[RPBE//r2SCAN+rVV10] Br-adsorbed Al(110) (θ = 1.1 Br/nm², initially adsorbate-free surface), 0.90 nm² cell (remark: r2SCAN+rVV10 missed its lab check on level shifts): work function = 4.52 eV, change in work function from the unmodified surface = 0.50 eV
[RPBE//rev-vdW-DF2] layer of adsorbed Zr atoms on Si-terminated ZrSi2(021) (c < a < b setting), 0.92 nm² cell (remark: not checked against measurements; may include the slab's own magnetism): mean formation energy per adsorbate (9.8 per nm², against Zr(s)) = -0.30 eV
[HSE06] Ga substituting for In near the a-HfO2/a-In2O3 interface, 3.1 Å into the amorphous In2O3 from interface 1 (remark: one site in one model; a metastable level; the glass itself may hold the carrier; this method missed its lab check): transition level above valence band of amorphous In2O3 (+1/0) = 1.06 eV
[r2SCAN] GaN, Mo_Ga, net spin 1 μB at charge +2 and 2 μB at charge +1 (remark: such values missed their lab check): emission width at 0 K (electron capture at charge +2) = 0.45 eV
[PBEsol on HSE06 geometries] Si, nearest-neighbor Zn_Si–C_Si pair, charge 0, spin 1, about C3v symmetry, nucleus: Si with 4 Si at 2.36 to 2.37 Å, 3.85 Å from the atom with the most spin, mean of 3 alike (remark: the isotropic part lacks core polarization): isotropic ²⁹Si hyperfine coupling a = -3.67 MHz, axial ²⁹Si hyperfine coupling b (A∥ = a + 2b) = -1.48 MHz
[r2SCAN+rVV10//rev-vdW-DF2] ZnCl2(ads) → ZnCl(ads) + Cl(ads) on Rh(111) at a Zn precoverage of 11.9 nm⁻², 1.01 nm² cell (remark: the same calculation in rev-vdW-DF2 missed its lab check on clean surfaces' barriers; the surface itself rearranges; the layer rearranges into a higher form than its reference, and a lower one may exist; the slab's lower magnetic state isn't used; the top lies below the separated reactants or products): reverse activation barrier from the separately adsorbed products = -0.09 eV
[ωB97M-V//ωB97X-D3(BJ)] gaseous NbF5(CO), name: carbonylpentafluoroniobium: F 2p share of the orbital emptied by vertical ionization = 90 %, C 2s share of the orbital emptied by vertical ionization = 6 %, root-mean-square radius of the orbital emptied by vertical ionization = 2.0 Å
[rev-vdW-DF2 with spin-orbit coupling] 4-layer MoSe2 slab with the stacking sequence AbA/BaB/AcA/CaC, sites lettered from the bottom, anions in capitals (remark: not checked against measurements): share of the conduction band minimum on layer 1 from the bottom = 20 %, share of the conduction band minimum on layer 2 from the bottom = 44 %, share of the conduction band minimum on layer 3 from the bottom = 27 %, share of the conduction band minimum on layer 4 from the bottom = 9 %
[rev-vdW-DF2] reaction RhCp(CO)* → Rh(Cp)* + CO* on Si-terminated MnP-type RhSi(011) (axes b < a < c) (remark: this method missed its lab check): activation barrier from the adsorbed reactant = 0.05 eV
[RPBE//PBE0-D3(BJ)] gas-phase reaction Zn(C2H5)(hfac) → Zn(hfac) + C2H5, hfac: hexafluoroacetylacetonate (remark: not checked against measurements): reaction enthalpy at 298 K = 247.1 kJ/mol
[ωB97M(2)//PBE0-D3(BJ)] the gas-phase reaction TaF4(OiPr) → TaF3(OiPr) + F: bond dissociation enthalpy at 298 K = 583.3 kJ/mol
[HSE06] bixbyite In2O3 (space group Ia-3), Al_In, on the In site with 6 O neighbours at a mean 2.18 Å, net spin 1 μB at charge +1 and 0 μB at charge 0, in a metastable form at charge +1 (remark: from an extrapolated curve; such barriers missed their lab check, and real ones can be far lower): Marcus capture barrier (electron capture at charge +1) = 0.46 eV
[HSE06 (relaxed in HSE06)] interstitial H in amorphous In-Ga-Zn oxide (In:Ga:Zn = 10:1:1), mean over sites, Fermi level at the conduction band minimum, against ½H2 (remark: a learned potential made the glass; not checked against measurements; some of its traps are shallow in r2SCAN, and may ionise in a larger cell): formation energy (charge -1) = 0.91 eV
[r2SCAN+rVV10//rev-vdW-DF2] CH3C(CH2)NC/Ni(111) (remark: the same calculation in rev-vdW-DF2 missed its lab check): formation energy (against CH4(g), NH3(g) and H2(g)) = 4.84 eV
[B2GP-PLYP-D3(BJ)//ωB97X-D3(BJ)] the gas-phase dissociative ionization e⁻ + GeMe3(OAc) → GeMe2(OAc)⁺ + CH3 + 2 e⁻ (remark: not checked against measurements): thermochemical threshold energy at 0 K = 9.11 eV
[HSE06] monoclinic HfO2, H_i, charge 0, spin 1/2, about C1 symmetry (remark: this charge is never the stable one): net spin on all the H atoms = 0.61 electrons, net spin on all the Hf atoms = 0.06 electrons, net spin on all the O atoms = 0.34 electrons
[rev-vdW-DF2] Co(EtCp)2 adsorbed on Al/Co-terminated CoAl(110): zero-point energy change on adsorption = -0.02 eV, net Bader charge on the adsorbate = -0.16 e, work function change on adsorption (one adsorbate per 1.6 nm²) = -1.39 eV, highest harmonic wavenumber of the adsorbate = 3150 cm-1
[B2GP-PLYP-D3(BJ)//ωB97X-D3(BJ)] gas-phase ion-pair formation e⁻ + As(OMe)3 → As(OMe)2⁺ + OCH3⁻ + e⁻ (remark: not checked against measurements): thermochemical threshold energy at 0 K = 8.67 eV
[HSE06 on r2SCAN geometries] SiC (space group P6_3mc), B substituting for C at the Si-core basal-plane 90° Shockley partial, 4H polytype, Burgers vector 1/3⟨1-100⟩, line along ⟨11-20⟩, glide plane (0001), core structure: glide set, with the double-period reconstruction, one defect per 12.3 Å of line (remark: the same calculation in r2SCAN missed its lab check in Si): binding energy to the dislocation (positive if they attract, Fermi level 0.6 eV above the valence band) = 2.69 eV, binding energy to the dislocation (positive if they attract, Fermi level 2.91 eV above the valence band) = 0.97 eV
[PBEsol] C (space group Fd-3m), in shear on (111) along [11-2], other stresses relaxed: true shear stress (at 1.4% shear strain) = 6.87 GPa, true shear stress (at 3.5% shear strain) = 16.8 GPa, true shear stress (at 7% shear strain) = 32.5 GPa, true shear stress (at 10.5% shear strain) = 46.7 GPa, true shear stress (at 14% shear strain) = 59.3 GPa, true shear stress (at 17.5% shear strain) = 70.3 GPa
[HSE06 (partly with r2SCAN force constants) + T-matrix and Boltzmann transport] zinc-blende GeSi, Ca_Ge, ordered model, charge -2, Ca relaxed off the site, no free-carrier scattering, 1e20 defects/cm³ (remark: the same calculation in r2SCAN missed its lab check on dopants that give free carriers; from a small supercell, whose images affect the defect strongly; the real, disordered material conducts heat much less well): lattice thermal conductivity at 300 K (free paths limited by boundaries to 20 nm) = 6.36 W/(m K), lattice thermal conductivity at 300 K (free paths limited by boundaries to 100 nm) = 10.8 W/(m K), lattice thermal conductivity at 300 K (free paths limited by boundaries to 1000 nm) = 17.0 W/(m K)
[r2SCAN + transition-state theory with a kT/h prefactor] an O vacancy near the interface of amorphous Al2O3 on amorphous InGa3Zn2O8, 6.7 Å into the amorphous InGa3Zn2O8 from interface 2, total charge 0, reaction: the O vacancy + H2 → 2 H on its cations (remark: one path at one site in one model; not checked against measurements): log10 of the zero-point-corrected forward rate per second (at 125 °C) = 0.1, log10 of the zero-point-corrected forward rate per second (at 400 °C) = 5.6, log10 of the zero-point-corrected reverse rate per second (at 125 °C) = 3.4, log10 of the zero-point-corrected reverse rate per second (at 400 °C) = 7.5
[r2SCAN+rVV10] P21/c ZrO2 with 6.25% of the cations replaced by Sr, charge-balanced by O vacancies at 3.12% site concentration, clamped to the polar phase's (111) plane at +2% biaxial strain, in its own lowest orientation, one quasi-random Zr30Sr2O62 cell: mean Born effective charge of Sr = 2.65 e, mean Born effective charge of Zr = 5.26 e, mean Born effective charge of O = -2.63 e
[scalar-relativistic Hartree-Fock] isolated neutral Zr–Ru diatomic system, lowest electronic state found, relative to the separate atoms (remark: not checked against measurements): interaction energy (1.3 Å apart) = 38.55 eV, interaction energy (1.4 Å apart) = 22.20 eV, interaction energy (1.5 Å apart) = 12.41 eV, interaction energy (1.6 Å apart) = 6.811 eV, interaction energy (1.8 Å apart) = 2.258 eV, interaction energy (2 Å apart) = 0.778 eV
[r2SCAN+rVV10] bare amorphous InGaZnO4, surface Ga atom (bonded to 3 O, and to N of the adsorbate; 1.8 Å below the adsorbate-free surface's top heavy atom) beside intact adsorbed SiMe3(NHSiMe3), coverage 0.86 per nm² (remark: one small patch, and a learned potential made the glass; a bond of the surface opens): shortest bond length Ga-O = 1.80 Å, longest bond length Ga-O = 1.86 Å, bond length Ga-N (to the adsorbate) = 1.99 Å
[rev-vdW-DF2] OH adsorbed on O-precovered Mo(110) with 15.2 O atoms per nm², 1.12 nm² cell (remark: this method missed its lab check on clean surfaces; the surface itself rearranges): formation energy (against H2O(g) and H2(g)) = -0.17 eV, change in adsorption energy from the clean surface (positive if weaker) = 1.25 eV
[RPBE//r2SCAN+rVV10] α-cristobalite SiO2(101) at a single-silanol coverage of 4.9 groups/nm², etch step (*NH)(*O)2SiF + H2O(g) → (*NH)(*O)SiF(OH) + *OH (H2O breaking the Si-O back bond; NH in place of one of the site's O neighbours), 1.63 nm² cell (remark: not checked against measurements): adsorption energy before reaction (negative if bound) = -0.34 eV, reaction energy (from the separated reactants to the product) = 0.35 eV, reaction energy (from the separated reactants to the product, at the best site found) = 0.28 eV
[HSE06] substitutional N on the O site in amorphous In-Zn-O (In:Zn = 5:1), at an O site originally bonded to Zn at 1.86 Å, Zn at 1.98 Å, In at 2.04 Å (remark: a learned potential made the glass; not checked against measurements, and a related check on crystals missed; a single hole may be bound too weakly; one site in one model): transition level below conduction band (+1/0) = 0.37 eV, transition level below conduction band (0/-1) = -0.39 eV, transition level above valence band (+1/0) = 1.54 eV, transition level above valence band (0/-1) = 2.30 eV
[r2SCAN+rVV10//rev-vdW-DF2] W(CH3)5* → W(CH3)4* + CH3* on W(110) (remark: the same calculation in rev-vdW-DF2 missed its lab check; no saddle, as the path falls straight to the products): energy of the proposed path's top above the adsorbed reactant = 0.05 eV
[r2SCAN+rVV10] P21/c HfO2 with 6.25% of the cations replaced by Al, charge-balanced by O vacancies at 1.56% site concentration, stress-free, one quasi-random Hf30Al2O63 cell: mean static permittivity (at fixed strain) = 17.0, lowest principal static permittivity (at fixed strain) = 14.3, middle principal static permittivity (at fixed strain) = 17.5, highest principal static permittivity (at fixed strain) = 19.1
[r2SCAN+rVV10] Gd,Ge-codoped polar orthorhombic (Pca2_1) Hf0.5Zr0.5O2 with Gd on 6.25% and Ge on 3.12% of the cation sites and compensating vacancies on 1.56% of the O sites, stress-free, one quasi-random Zr15Hf14Gd2GeO63 cell, uniform polarization reversal with oxygen crossing the cation planes, through Pbcm: mean travel of the anions relative to the cations = 0.742 Å, effective charge of an anion over its travel = -2.02 e
[HSE06] V_O with 2 added F near the a-SiO2/a-InGaZnO4 interface, 3.3 Å into the amorphous InGaZnO4 from interface 1 (remark: one site in one model): net spin moment (charge state 0) = 0.00 μB